PBEsol predicts that orthorhombic CaCdMg2O4 in Cmmm (remark: doubtful: two programs disagree under PBEsol) has a lowest optical phonon at the zone centre (negative if imaginary) of 98.52 cm⁻¹.

HSE06 gives LuTi2Ga4 in I4/mmm a lowest optical phonon at the zone centre (negative if imaginary) of 81.00 cm⁻¹.

PBEsol predicts that rhombohedral Cs4SSe in R-3m has a lowest optical phonon at the zone centre (negative if imaginary) of 33.87 cm⁻¹.

HSE06 gives rhombohedral Al2As3In2P in R3m (+3.38% shear strain between [1-100] and [11-20]) a lowest optical phonon at the zone centre (negative if imaginary) of 45.80 cm⁻¹.

PBEsol predicts that hexagonal H2SeTeY2 in P-6m2 has a lowest optical phonon at the zone centre (negative if imaginary) of 120.2 cm⁻¹.

PBEsol gives Ga2AlB2P5 in Cm a lowest optical phonon at the zone centre (negative if imaginary) of 85.41 cm⁻¹.

LDA gives cubic Ba2GeHg in Fm-3m a lowest optical phonon at the zone centre (negative if imaginary) of 54.21 cm⁻¹.

HSE06+D3(BJ) predicts that 1T-NbTe2 in P-3m1 has a lowest optical phonon at the zone centre (negative if imaginary) of 122.7 cm⁻¹.